Task: estimate the HSE06 ΔSCF on r²SCAN+rVV10 geometries result for a surface Hf atom (bonded to 6 O, and to N of the adsorbate; 1.8 Å below the adsorbate-free surface's top heavy atom) beside intact adsorbed 1,2,4-triazole on hydroxylated m-HfO$_{2}$($\bar{1}$11) slab with 2.3 singly coordinated and 2.3 bridge-bonded OH groups per nm² of surface (coverage 0.76 per nm²) (remark: its lab check passed, but had no case like this; its calibration, in a metal, may not carry over; less sure for a transition metal in a compound).
Answer: core-level Hf 4f7/2 binding energy (from the vacuum level of the adsorbate-free surface, calibrated to one measured line) 21.43 eV